DFT results

1. CoRuAg16 (C2/m): PBEsol (remark: doubtful) mean distance from the Ag site to its 12 nearest neighbours 2.843 Å
2. monoclinic SnAgNi4 (C2/m, monoclinic): PBEsol mean distance from the Ag site to its 12 nearest neighbours 2.635 Å
3. monoclinic Ag10Mn (C2/m, monoclinic): PBEsol mean distance from the Ag site to its 12 nearest neighbours 2.856 Å
4. monoclinic Ag6Pd2Cr (C2/m, monoclinic): PBEsol mean distance from the Ag site to its 12 nearest neighbours 2.827 Å
5. CrAg5 (C2/m): r²SCAN mean distance from the Ag site to its 12 nearest neighbours 2.897 Å
6. Cu4AgSn (C2): r²SCAN mean distance from the Ag site to its 12 nearest neighbours 2.724 Å
7. monoclinic Ni3Co4Ag (C2/m, monoclinic): r²SCAN mean distance from the Ag site to its 12 nearest neighbours 2.591 Å
8. Ag2Cu5 (C2/c): r²SCAN mean distance from the Ag site to its 12 nearest neighbours 2.685 Å